formula, system, functional, remark, result
"CO(ads) on TiN(100), mixed N–Ti termination", surface cell area 1.07 nm², rev-vdW-DF2, "not checked against measurements; a forced packing, past saturation", average adsorption energy per adsorbate at a coverage of 12.1 nm⁻² (negative if bound) -0.64 eV; average adsorption energy per adsorbate at a coverage of 13.0 nm⁻² (negative if bound) -0.52 eV
the gas-phase dissociative ionization e⁻ + RhF(NH2) → RhF⁺ + NH2 + 2 e⁻, -, r²SCAN-D4//ωB97X-D3(BJ), not checked against measurements; a ground state's spin is unsure, thermodynamic threshold energy at 0 K 11.97 eV